First-principles data

Crystal & Space group & System & Method & Remark & Result \\
\hline
monoclinic zirconium(IV) oxide & P2_1/c, No. 14 & nearest-neighbor F_i–Al_Zr pair, charge -2, on the O site with 3 Zr at 2.05 to 2.16 Å, atom: F with 3 Zr at 2.16 to 2.45 Å, 7 O at 2.39 to 2.77 Å and 1 Al at 2.74 Å, part of the defect & PBEsol ΔSCF on r2SCAN geometries & such values missed their lab check, which had only other elements & F 1s core-level shift with respect to F_O in the +1 charge state -1.70 eV \\
HNMe2 adsorbed on hydroxylated bixbyite Y2O3(111), with 3.1 bridging OH per nm² & - & coverage 0.52 per nm², intact & ωB97M-V//r2SCAN+rVV10 & not checked against measurements & energy of adsorption, negative when adsorption is favorable -1.11 eV \\
gas-phase reaction GeCl4(OMe2) → GeCl4 + Me2O & - & - & PBE0-D3(BJ) & a ligand is only loosely held & reactant Ge-O distance to the leaving group 3.304 Å; sum of Wiberg-Mayer bond orders to the leaving ligand 0.00; Bader charge of the leaving ligand in the reactant 0.00 e; vertical electronic dissociation energy (unrelaxed fragments) 20 kJ/mol \\
reaction Al(acac)(CH3)2* → Al(acac)(CH3)* + CH3* on Rh(111) & - & acac: acetylacetonate & r2SCAN+rVV10//rev-vdW-DF2 & this method puts whole depositions too far uphill; a bond is so stretched that an adsorbate may be little more than its pieces; the slab's lower magnetic state isn't used & ΔE_rxn (species adsorbed separately) -0.44 eV \\
amorphous indium-gallium oxide (3:1 In:Ga) & - & Ga atom (bonded to 4 O at 1.80 to 1.90 Å), pristine, quenched model 3 & r2SCAN with semicore states & such values missed their lab check; a learned potential made the glass & C_Q(⁷¹Ga) 22.2 MHz \\
bare copper(111) & - & iodoethane adsorbed, A = 0.88 nm², P = 10 Pa & transition-state theory on rev-vdW-DF2//r2SCAN+rVV10 & this method missed its lab check on desorption & log10 of the equilibrium fractional coverage of the molecular (non-dissociated) precursor state at 250 °C, ignoring its reactions -6.2 \\
perovskite-structured SrTiO3 & - & (001) epilayer with -1% biaxial strain, sp. gr. I4cm & r2SCAN+rVV10 & not checked against measurements & O character of the VBM 0.98; normalised weight w_Ti at the conduction band edge 0.95 \\
Pca2₁ HfO2 with 3.12% Ba on cation sites, compensated by vacancies on 1.56% of O sites & - & polar-phase (001) in-plane lattice, ε∥ = +2%, this phase in its lowest-energy epitaxial orientation, single quasirandom Hf31BaO63 supercell & r2SCAN+rVV10 & - & ECN(Ba) 6.8; average bond length of Ba 2.604 Å; ECN(Hf) 6.5; average bond length of Hf 2.134 Å; ECN(O) 3.3; average bond length of O 2.135 Å \\
bare TiN (100) substrate & - & O atom (in C2F3O2; bonded to C, and to Ti of the surface; one of 2 alike) of reacted CF3COOH (split into C2F3O2 (on Ti) and H (on N)), adsorption density 0.86 nm⁻² & RPBE ΔSCF on r2SCAN+rVV10 geometries & its lab check passed, but had no case like this; other products may be lower & O 1s XPS peak position on a Fermi-referenced binding-energy scale calibrated with one measured line 532.13 eV \\
amorphous indium-zinc oxide (1:1 In:Zn) & - & metal with a share of the trapped electrons at interstitial H (charge -1; with two electrons trapped on metals) & HSE06 ΔSCF on r2SCAN geometries & not checked against measurements; a learned potential made the glass; most sites may ionize in a larger cell; some sites aren't minima in HSE06; most sites include a lasting rearrangement of the glass; most sites are probably less stable than at charge +1 & 1-standard-deviation spread of the In 3d XPS chemical shift over the 21 sites at which that atom is indium 0.27 eV \\
hafnium zirconate & Pc, No. 7 & Fe_Hf, polar orthorhombic phase, Hf and Zr in alternate (001) planes, charge -1, spin 5/2, about C1 symmetry, nucleus: O with 1 Fe at 1.97 Å, 1 Hf at 2.14 Å and 1 Zr at 2.14 Å, 1.97 Å from the atom with the most spin & HSE & - & p contribution to the site's PAW-sphere spin magnetisation 0.113 electrons \\
low-density a-InGaZnO4 model with ρ = 5.53 g·cm⁻³ & - & O atom (neighbours In at 2.04 Å (which has 5 O), In at 2.10 Å (5 O), In at 2.11 Å (6 O)), defect-free quenched configuration #2, spectral broadening 1 eV, measured ZnO peak used as the energy calibration standard & r2SCAN with half a core hole & not checked against measurements; a learned potential made the glass & O K-edge absorption cross section at the 1st of 3 peaks 1.43 Mb; O K-edge XAS peak cross-section (peak 2 of 3) 0.70 Mb; photoabsorption cross-section σ at the 3rd of 3 O K-edge peaks 0.77 Mb \\
clean monoclinic HfO2(001) & - & ordered monolayer of the carboxylic acid C19H38O2 (R-COOH → RCOO* + H*, R = octadecyl, H* on a surface anion), packing density 3.79 molecules/nm², 1 per supercell & rev-vdW-DF2 & this kind of calculation missed its lab check; includes a rearrangement of the surface & adlayer thickness from the outermost atom of the uncoated surface to that of the adsorbates, disregarding hydrogen 16.4 Å \\
pseudomorphic W/Ta(100) & - & - & rev-vdW-DF2 & the same calculation in r2SCAN+rVV10 missed its lab check on wetting & energy per atom to add ML 1, referenced to strain-free bulk metal (negative if wetting) 0.62 eV; energy per atom to add ML 2, referenced to strain-free bulk metal 0.10 eV; energy per atom to add ML 3, referenced to strain-free bulk metal 0.23 eV; surface energy change Δγ at 1 ML, with the film metal referenced to its bulk 0.92 J/m²; monolayer binding energy per adatom, relative to atoms in vacuum, for the first ML (> 0 if bound) 8.11 eV; first-monolayer subsurface energy relative to the surface overlayer, per atom (negative if burial is favoured) -0.71 eV \\
S-site P in free-standing 1T-SnS2 single layer & - & - & dielectric-dependent range-separated hybrid r2SCAN & the defect holds the carrier little better than the perfect sheet does; such values missed their lab check & charge-state transition level (+2/+1) referenced to the VBM 0.56 eV; charge-state transition level (+2/+1) under the CBM 3.03 eV; ε(+2/+1) − E_vac -7.47 eV \\
Mg3TiNi2 & Fd-3m, No. 227 & relaxed using the r2SCAN functional & PBEsol + Boltzmann transport with a constant mean free path & the same calculation in r2SCAN missed its lab check & weak-field ordinary Hall coefficient at 295 K 2.56 ×10⁻¹⁰ m³/C \\